* Cu (copper) [Fm-3m, #225], decohesion at a (111) layer of silver atoms substituting for copper, Ag areal density 9.04 nm⁻², i.e. 1 per 2 in-plane primitive cells, uncharged cell, interlayer spacing 2.06 Å at the cut: RPBE on rescaled r²SCAN geometries (remark: the same calculation in r2SCAN missed its lab check) change in relaxed ideal work of fracture per Ag atom (energy at the new surface minus that in the bulk, negative if embrittling) -0.41 eV, relaxed (W_sep − W_sep,pure)/W_sep,pure -25.6 %